DFT results

Formula; Symmetry; System; Functional; Density of states within about 0.4 eV of the Fermi level [states/eV per atom]
Y8Pt3PSe4; R-3m; neutral antisite phosphorus on the platinum sublattice, simulation box of 32 atoms; HISS; 0.489